[transition-state theory on ωB97M-V//r2SCAN+rVV10] amorphous HfO2 with 6.7 OH per nm², reaction [C6H5O3P]H* + Hf(NMe2)4 → [C6H5O3P]Hf(NMe2)3* + HNMe2 (Hf(NMe2)4 = tetrakis(dimethylamido)hafnium) at a full inhibitor layer of phenylphosphonic acid (bound by PhPO3H2 + OH* → PC6H5O3* + H* + H2O; 3.3 per nm²), 1.19 nm² cell, gas at 10 Pa (remark: not checked against measurements; from a constrained structure, not a true saddle; one patch of a glass that a learned potential made; the top may be a constrained point on the way into the layer; with estimated vibrations): Arrhenius activation energy of the reaction from the adsorbed state (250 °C) = 1.09 eV, log10 of the rate constant of the reaction from the adsorbed state in s⁻¹ (250 °C) = -0.7, log10 of the reverse rate constant in s⁻¹ (250 °C) = 6.6, log10 of the reaction probability per collision (250 °C) = -9.5
[transition-state theory on optB88-vdW//r2SCAN+rVV10] methylated amorphous SiO2 (a model of SiOCH), with 2.8 Si-CH3 and 1.4 OH per nm², reaction [C4H12NSi]* + Ru(cymene)(chd) → [C4H12NSi]Ru(cymene)* + chd (Ru(cymene)(chd) = (1,3-cyclohexadiene)(p-cymene)ruthenium) at a full inhibitor layer of bis(dimethylamino)dimethylsilane (bound by SiMe2(NMe2)2 + H* → SiC4H12N* + C2H7N; 0.7 per nm²), 1.45 nm² cell, gas at 10 Pa (remark: not checked against measurements; from a constrained structure, not a true saddle; one patch of a glass that a learned potential made; the products lie above the transition state; the slab may have a lower form; the top may be a constrained point on the way into the layer; with estimated vibrations): log10 of the net rate per site in s⁻¹, ignoring competing reactions (150 °C) = -21.2, log10 of the net rate per site in s⁻¹, ignoring competing reactions (250 °C) = -16.8, log10 of the net rate per site in s⁻¹, ignoring competing reactions (350 °C) = -14.0
[transition-state theory on r2SCAN+rVV10] clean Ru(0001), reaction [C6H12BO2]* + Ru(EtCp)2 → EtCp* + [C6H12BO2]Ru(EtCp)* (Ru(EtCp)2 = bis(ethylcyclopentadienyl)ruthenium) at a full inhibitor layer of pinacolborane (bound by HBpin → BC6H12O2* + ½ H2; 2.5 per nm²), at a gas pressure of 10 Pa, in a 1.57 nm² simulation cell (remark: not checked against measurements; from a constrained structure, not a true saddle; the final products' energy is unknown; with estimated vibrations): log10 of the net rate per site in s⁻¹, ignoring competing reactions (150 °C) = -64.7, log10 of the net rate per site in s⁻¹, ignoring competing reactions (250 °C) = -52.7, log10 of the net rate per site in s⁻¹, ignoring competing reactions (350 °C) = -44.4
[transition-state theory on rev-vdW-DF2//r2SCAN+rVV10] TiN(111) with a full monolayer of O at the next-layer N lattice sites and 1/3 ML H bonded to O, bis(acetylacetonato)dicarbonylruthenium adsorbed, in-plane cell area 1.62 nm² (remark: not checked against measurements): log10 of the rate constant of molecular desorption in s⁻¹ (150 °C) = 12.3
[transition-state theory on rev-vdW-DF2//r2SCAN+rVV10] clean W(110), reaction Hf(NMe2)4 → Hf(NMe2)3* + NMe2* (Hf(NMe2)4 = tetrakis(dimethylamido)hafnium) at a full inhibitor layer of imidazole (bound by imidazole → C3H3N2* + ½ H2; 6.1 per nm²), less one molecule per cell,, at a gas pressure of 10 Pa, in a 1.48 nm² simulation cell (remark: not checked against measurements; the inhibitors move aside, over an unknown barrier; the product can fall back, so it assumes a further step that takes 1 s; with estimated vibrations): log10 of the net rate per site in s⁻¹, ignoring competing reactions (150 °C) = -36.6, log10 of the net rate per site in s⁻¹, ignoring competing reactions (250 °C) = -33.4, log10 of the net rate per site in s⁻¹, ignoring competing reactions (350 °C) = -31.2
[rev-vdW-DF2//r2SCAN+rVV10] clean Cu(111), reaction Hf(MeCp)2Me2 → Hf(MeCp)2Me* + Me* (Hf(MeCp)2Me2 = dimethylbis(methylcyclopentadienyl)hafnium), in-plane cell area 1.48 nm² (remark: r2SCAN+rVV10 missed its lab check on barriers): activation barrier (from the adsorbed state) = 0.82 eV, transition-state energy (relative to the separated reactants) = -0.02 eV